Computed values

Q: What does r²SCAN give for Ge (Fd-3m) (in uniaxial strain normal to (100), lateral lattice held)?
A: The d(Ge–Ge) (most elongated Ge–Ge bond, tensile strain ε = 0%) is 2.460 Å, the d(Ge–Ge) (most elongated Ge–Ge bond, tensile strain ε = 1.2%) is 2.470 Å, the d(Ge–Ge) (most elongated Ge–Ge bond, tensile strain ε = 3%) is 2.485 Å, the d(Ge–Ge) (most elongated Ge–Ge bond, tensile strain ε = 6%) is 2.510 Å, the d(Ge–Ge) (most elongated Ge–Ge bond, tensile strain ε = 9%) is 2.536 Å and the d(Ge–Ge) (most elongated Ge–Ge bond, tensile strain ε = 12%) is 2.562 Å.